Calculated properties

The reaction [C6H7N]* + HfCl4 → [C6H7N]·HfCl4* at a full inhibitor layer of aniline (bound by aniline → C6H6N* + H*; 1.7 per nm²) on clean amorphous HfO2 (1.19 nm² cell, gas at 10 Pa) was studied in transition-state theory on HSE06-D3(BJ)//r2SCAN+rVV10 (remark: not checked against measurements; an unconfirmed saddle; one patch of a glass that a learned potential made; with estimated vibrations), where its Arrhenius activation energy of the reaction from the adsorbed state (250 °C) equals 1.52 eV, its log10 of the rate constant of the reaction from the adsorbed state in s⁻¹ (250 °C) equals -1.6, its log10 of the reverse rate constant in s⁻¹ (250 °C) equals 6.2 and its log10 of the forward rate per site in s⁻¹, ignoring the reverse reaction (250 °C) equals -1.6.
Within transition-state theory on optB88-vdW//r2SCAN+rVV10, the reaction MoO2Br2 → MoO2Br* + Br* at a full inhibitor layer of acetylacetone (enol) (bound by Hacac → C5H7O2* + ½ H2; 3.4 per nm²), less one molecule per cell, on clean TiN(100) (1.78 nm² cell, gas at 10 Pa) (remark: not checked against measurements; from a constrained structure, not a true saddle; the adsorbed precursor is ionized, so this holds only at about one per cell; the top may be a constrained point on the way into the layer; with estimated vibrations) is found to have a Arrhenius activation energy of the reaction from the adsorbed state (400 °C) of 0.20 eV and a log10 of the rate constant of the reaction from the adsorbed state in s⁻¹ (400 °C) of 10.0.